DFT results

Calculations on S (space group P3221) (+1.2% shear strain between [1-100] and [11-20]) with HSE06+D3 yield a mean distance to the nearest neighbour of 2.041 Å, a shortest distance from S to its first shell of neighbours of 2.039 Å and a longest distance from S to its first shell of neighbours of 2.044 Å.

Calculations on Nb1 Ru1 Ta1 V1 (space group P4mm) (on the lattice of TaVMoRu) with r2SCAN meta-GGA yield a mean distance to the nearest neighbour of 2.664 Å and a mean distance from the Nb site to its 14 nearest neighbours of 2.886 Å.

Calculations on Al1 Na1 O6 Pb2 (space group R3) (on the lattice of NaFePb2O6) with r2SCAN meta-GGA yield a mean distance to the nearest neighbour of 2.030 Å and a mean distance from the Al site to its 6 nearest neighbours of 1.957 Å.

With r2SCAN meta-GGA, we obtain for SrMgAg2In2 (space group P-3m1) (+4.5% shear strain between [1-100] and [0001]) a mean distance to the nearest neighbour of 2.911 Å, a shortest distance from Ag to its first shell of neighbours of 2.759 Å and a longest distance from Ag to its first shell of neighbours of 3.086 Å.

With r2SCAN+D3(BJ), we obtain for ordered TiS0.5Se0.5Te (space group P3m1) (on the lattice of Hf2SSeTe2) a mean distance to the nearest neighbour of 2.641 Å and a mean distance from the Ti site to its first shell of neighbours of 2.650 Å.

With r2SCAN meta-GGA, we obtain for Bi1 Ti2 (space group I4/mmm) (+3% biaxial strain in the (100) plane, other dimensions held) a mean distance to the nearest neighbour of 2.966 Å, a shortest distance from Bi to its first shell of neighbours of 2.977 Å and a longest distance from Bi to its first shell of neighbours of 3.088 Å.

Calculations on delafossite AgAlO2 (space group R-3m) (-2.25% uniaxial strain along [1-100], other dimensions held) with r2SCAN meta-GGA yield a mean distance to the nearest neighbour of 1.942 Å, a shortest distance from O to its first shell of neighbours of 1.888 Å and a longest distance from O to its first shell of neighbours of 2.104 Å.

With r2SCAN+D3(BJ), we obtain for germanium disulphide (space group P6_3mc) (on the lattice of TiS2) a mean distance to the nearest neighbour of 2.400 Å and a mean distance from the Ge site to its 6 nearest neighbours of 2.400 Å.

With HSE06 hybrid DFT, we obtain for Rb3YCl6 (space group R-3) (on the lattice of Rb3LaCl6) a mean distance to the nearest neighbour of 2.881 Å and a mean distance from the Y site to its 6 nearest neighbours of 2.665 Å.

Calculations on ordered Al0.5Ga0.5Se (space group Cm) (on the lattice of AlGaTe2) with r2SCAN+D3(BJ) yield a mean distance to the nearest neighbour of 2.482 Å and a mean distance from the Se site to its 3 nearest neighbours of 2.539 Å.

With r2SCAN meta-GGA, we obtain for C2 N2 Nb1 Ti3 (space group I4/mmm) (on the lattice of HfTi3C2N2) a mean distance to the nearest neighbour of 2.155 Å and a mean distance from the Nb site to its 6 nearest neighbours of 2.199 Å.

Calculations on Ge1 O8 Zr3 (space group I-42m) (on the lattice of HfZr3O8) with r2SCAN meta-GGA yield a mean distance to the nearest neighbour of 1.958 Å and a mean distance from the Ge site to its 4 nearest neighbours of 1.785 Å.